DFT results

* monoclinic HfO2, (Al_Hf + Ti_Hf) complex, charge -1, atom: Al with 6 O at 1.85 to 2.12 Å, part of the defect: r2SCAN ΔSCF (remark: such values missed their lab check, which had only other elements) Al 2p core-level binding energy shift relative to substitutional Al on the Hf site in charge state -1 0.01 eV, initial-state term of ΔE_B(Al 2p) (reference: Al on the Hf site, defect charge -1) 0.03 eV, Al 2p XPS shift due to final-state effects (referenced to aluminum substituting for hafnium in the -1 charge state) -0.02 eV